First-principles data

| compound | symmetry | system | method | remark | result |
|---|---|---|---|---|---|
| F2HfMoO4 | Pmmm, no. 47 | under 2 GPa | DFT (PBE) | doubtful | lattice constant a 3.882 Å; lattice constant b 4.097 Å; lattice constant c 7.845 Å; mean distance from the Hf site to its 6 nearest neighbours 2.033 Å |
| Li2NbO7SrTa | P4/mmm, no. 123 | - | DFT (PBE) | doubtful: it includes the strain energy of another functional's geometry | formation energy -2.8 eV/atom |